| compound | space group | case | theory | remark | result |
|---|---|---|---|---|---|
| CuHf₅Mn₄ | P4/mmm, No. 123 | uniaxial strain ∥ [110]: +2.4% | HSEsol | - | average DOS within approximately ±0.2 eV of the Fermi level 0.597 states/eV per atom; DOS spin polarization near EF -41.99 %; maximum local spin moment 3.355 Bohr magnetons |
| fcc Ta | - | - | PBEsol+SOC | - | average DOS within approximately ±0.2 eV of the Fermi level 1.365 states/eV per atom; average Fermi velocity 5.085 10⁵ m/s |
| AuY₄Zn | P4/mmm, No. 123 | +1.2% biaxial strain parallel to (001) | BEEF-vdW | - | average DOS within approximately ±0.2 eV of the Fermi level 1.614 states/eV per atom; strain energy Es 2.035 meV atom⁻¹; average in-plane stress (σxx + σyy)/2 (tensile > 0) 0.874 GPa |
| Au4MnTe4 | I-42m | - | r²SCAN | - | average DOS within approximately ±0.2 eV of the Fermi level 0.427 states/eV per atom; DOS spin polarization near EF 21.91 %; maximum local spin moment 4.364 Bohr magnetons |
| Sc2Rh4ZnSn | R-3m | - | DFT-LDA | - | average DOS within approximately ±0.2 eV of the Fermi level 0.213 states/eV per atom |
| NiSi | Pmmn, No. 59 | - | N12-SX | - | average DOS within approximately ±0.2 eV of the Fermi level 0.182 states/eV per atom; average Fermi velocity 8.046 10⁵ m/s |
| TiWCSi | R3m | -2.4% biaxial strain in the (0001) plane | GGA-PBEsol | - | average DOS within approximately ±0.2 eV of the Fermi level 0.780 states/eV per atom; average Fermi velocity 3.866 10⁵ m/s; strain energy Es 10.91 meV atom⁻¹; average in-plane stress (σxx + σyy)/2 (tensile > 0) -5.932 GPa |
| Mn₄TaTi | F4̄3m, No. 216 | - | GGA-PBEsol | - | average DOS within approximately ±0.2 eV of the Fermi level 1.414 states/eV per atom; DOS spin polarization near EF -0.25 %; maximum local spin moment 0.538 Bohr magnetons |
| FeMnNb | Imma, No. 74 | uniaxial strain ∥ [100]: +1% | r²SCAN | - | average DOS within approximately ±0.2 eV of the Fermi level 1.211 states/eV per atom; strain energy Es 1.123 meV atom⁻¹; tension-positive uniaxial stress 2.883 GPa |
| Zr3Se2 | I4/mmm | - | r2SCAN+D3(BJ) | - | average DOS within approximately ±0.2 eV of the Fermi level 0.319 states/eV per atom |
| η-AuSn₄ | Ccce, No. 68 | +2% biaxial strain parallel to (001) | r²SCAN | - | average DOS within approximately ±0.2 eV of the Fermi level 0.446 states/eV per atom; strain energy Es 5.796 meV atom⁻¹; average in-plane stress (σxx + σyy)/2 (tensile > 0) 1.605 GPa |
| Zr2NiGeSi | C2/m | +2.4% biaxial strain in the (001) plane | GGA-PBEsol | - | average DOS within approximately ±0.2 eV of the Fermi level 0.537 states/eV per atom; strain energy Es 15.20 meV atom⁻¹; average in-plane stress (σxx + σyy)/2 (tensile > 0) 6.299 GPa |
| CuDyOSe | P4/nmm, No. 129 | -1.5% biaxial strain parallel to (100) | GGA-PBEsol | - | average DOS within approximately ±0.2 eV of the Fermi level 1.491 states/eV per atom; DOS spin polarization near EF -97.94 %; maximum local spin moment 4.764 Bohr magnetons; strain energy Es -2.109 meV atom⁻¹; average in-plane stress (σxx + σyy)/2 (tensile > 0) -2.360 GPa |
| tetragonal rutile O₂V | - | - | PBEsol+U | - | average DOS within approximately ±0.2 eV of the Fermi level 0.544 states/eV per atom; DOS spin polarization near EF 100 %; maximum local spin moment 1.174 Bohr magnetons |
| CeYAg4In2 | P4/mmm | - | SOGGA11 | doubtful | average DOS within approximately ±0.2 eV of the Fermi level 1.090 states/eV per atom; maximum local spin moment 0.573 Bohr magnetons |
| Hf₄Mo₃ | R3̄m, No. 166 | lattice parameters set to Nb₄Mo₃ values | r2SCAN+SOC | - | average DOS within approximately ±0.2 eV of the Fermi level 1.160 states/eV per atom |
| Ir3Pt4 | Imm2 | on the lattice of Ir3Co4 | r²SCAN | - | average DOS within approximately ±0.2 eV of the Fermi level 1.026 states/eV per atom |
| TaV₆ | I4/mmm, No. 139 | - | r²SCAN | - | average DOS within approximately ±0.2 eV of the Fermi level 1.563 states/eV per atom |
| BiO₆Pb₃ | R3̄, No. 148 | - | HSE | - | average DOS within approximately ±0.2 eV of the Fermi level 0.091 states/eV per atom |
| CuIr₇ | Fm3̄m, No. 225 | -3% biaxial strain parallel to (001) | HSE | doubtful: the average over energy may be far from the value at the Fermi level itself, and can even change the other way | average DOS within approximately ±0.2 eV of the Fermi level 0.685 states/eV per atom |
| Ag3Pd2Sn | C2 | - | HSE | - | average DOS within approximately ±0.2 eV of the Fermi level 0.283 states/eV per atom |
| Pt₆SbZn | P4/mmm, No. 123 | - | DFT-LDA | - | average DOS within approximately ±0.2 eV of the Fermi level 0.547 states/eV per atom |
| AgCuMn₄Pt₂ | C222, No. 21 | +2% biaxial strain parallel to (001) | GGA-PBEsol | - | average DOS within approximately ±0.2 eV of the Fermi level 0.423 states/eV per atom; DOS spin polarization near EF -2.41 %; maximum local spin moment 3.545 Bohr magnetons; strain energy Es 10.84 meV atom⁻¹; average in-plane stress (σxx + σyy)/2 (tensile > 0) 6.112 GPa |
| PSc | Fm3̄m, No. 225 | lattice parameters set to GaP values | HSE | - | average DOS within approximately ±0.2 eV of the Fermi level 0.086 states/eV per atom |